Calculated properties

At the HSE06 level, the (101) surface of V5W4Cr (P4/mmm) (11.8 Å film) shows a theoretical bandgap energy of 0.0 eV.

According to r²SCAN, a neutral gallium antisite on the phosphorus site (Ga_P) (site 1 of 3) in monoclinic AsGa4P3 (Cc, monoclinic) (32 atoms per supercell) has an average outward displacement of the defect's nearest neighbors of 0.072 angstrom and a largest displacement magnitude among host-lattice atoms of 0.099 angstrom.

According to PBEsol+DMFT, a neutral vanadium vacancy (Vac_V) (site 2 of 2) in orthorhombic RbSe2V (Fddd, orthorhombic) (32 atoms per supercell) has a largest screened d-shell local moment in the paramagnetic phase of 1.049 μB and a max. d-shell μ_inst of 1.979 μB.

At the r²SCAN level, CoPt2 (I41/amd) shows a volume of 14 Å^3/atom.

According to r²SCAN+rVV10+SOC, Ge substituting for S (site 1 of 2) in TaS2 (R-3m) (6.25% Ge) has an electronic density of states near the Fermi level (within about 0.4 eV) of 0.440 states/eV per atom.

At the r²SCAN level, a neutral indium vacancy (V_In) in tetragonal InNb2Ru3 (P4/mmm, tetragonal) (24 atoms per supercell) shows an average outward displacement of the defect's nearest neighbors of -0.004 angstrom and a largest displacement magnitude among host-lattice atoms of 0.088 angstrom.

According to r²SCAN, the (100) facet of tetragonal O6TiZr2 (P42/mnm, tetragonal) (thickness t = 7.1 Å) has a theoretical bandgap energy of 3.1 eV.

At the r²SCAN+SOC level, the (100) facet of tetragonal IrLaSn3 (I4mm, tetragonal) (thickness t = 11.9 Å) shows a workfunction of 4.0 eV.

According to r²SCAN, bromine-site tellurium (Te_Br) (next to 5 Cs and 1 Rb) in orthorhombic Br4Cs3Rb (Cmmm, orthorhombic) (1 out of 16) has a net spin magnetisation per cell of 1 μB.

According to r²SCAN, tetragonal CoFe6Si (P4/mmm, tetragonal) has a lattice parameter a of 3.975 angstrom and a lattice constant c of 5.776 angstrom.

According to r²SCAN+SOC, the (101) facet of tetragonal Au2Mg3Pt (P4/mmm, tetragonal) (thickness t = 12.1 Å) has a theoretical bandgap energy of 0.0 eV.

According to HISS, orthorhombic Ga2N4SnZn (Pmm2, orthorhombic) has a theoretical widest band gap in the vicinity of the Fermi level of 1.827 eV and a theoretical energy separation between the highest filled and lowest empty states of 1.827 eV.